With PBEsol, we obtain for Fe substituting for Si in Ni3Si in Pm-3m (1 in 8) a substitution energy of 2.19 eV.

With PBEsol, we obtain for the (10-10) surface of MoNi5 in P-62m (3.8 Å film) a surface energy of 2.88 J/m².

Calculations on the Sr4ZnIn3 (110) surface in P4/mmm (film 13.9 angstroms in thickness) with r2SCAN+D4 yield a density of states within about 0.2 eV of the Fermi level of 0.729 states/eV per atom.

Calculations on LaScH2I4 in C2/m with HSE06+D3 yield a mean distance from La to its 3 nearest neighbours of 2.434 Å and a mean distance from Sc to its 3 nearest neighbours of 2.195 Å.

Calculations on BaSr3Ni2Bi2O12 in P-4m2 with PBEsol yield a formation energy of -1.76 eV per atom.

With HSE06, we obtain for a substitutional Sc impurity at the Ti site (Sc_Ti) in half-Heusler TiRhSb (1/8 substitution) a calculated widest gap near the Fermi level of 1.225 eV and a calculated gap between filled and empty levels of 0.000 eV.

With r2SCAN+D3(BJ)-ATM, we obtain for the Sc2InN3 (001) surface in Cmcm (film 4.5 angstroms in thickness) an electron affinity of 2.35 eV.

With r2SCAN, we obtain for a substitutional As impurity at the Se site (As_Se) (site 3 of 3) in ordered GaTe0.125Se0.375S0.5 in Cm (dopant: As, 8.33%) a calculated widest gap near the Fermi level of 1.409 eV and a calculated gap between filled and empty levels of 0.000 eV.

With r2SCAN, we obtain for the (10-11) surface of Au2Ag3 in R-3m (9.9 Å film) a work function of 4.54 eV.

Calculations on Y6CSe3S2 in C2/m with PET-MAD-S 1.6 (machine-learned potential) yield a volume of 21.8 Å³ per atom.

Calculations on Y2OsNiGe4 in Pm with HSE06 yield a calculated band gap of 0.00 eV.

Calculations on the BiNbO4 (001) surface in I41/a (film 8.4 angstroms in thickness) with HSE12 yield an electron affinity of 3.77 eV.

With PBEsol, we obtain for Ca2Zn2CuAl in Cmcm a volume of 18.8 Å³ per atom.

With r2SCAN+SOC, we obtain for Pt5S2Se3Te5 in P3m1 a density of states within about 0.4 eV of the Fermi level of 0.299 states/eV per atom.

Calculations on a substitutional vanadium impurity at the Ti site (next to 6 Al and 8 Ti) in Ti3Al2 in R-3m (1/21 substitution) with PBEsol yield a density of states within about 0.4 eV of the Fermi level of 0.965 states/eV per atom, a spin polarisation near the Fermi level of -1.86 %, a net spin moment of the cell of 5.188 μB and a largest spin moment on one atom of 0.836 μB.

With mTASK, we obtain for the ordered AlP0.2As0.2Sb0.6 (11-20) surface in R3m (film 4.2 angstroms in thickness) an ionization potential of 5.69 eV.